We ran HISS on Cu3Au-type VPt₃ (-1.5% uniaxial strain along [001]) (remark: without LO-TO splitting) and found that its highest optical phonon frequency at Γ is 221 cm^-1.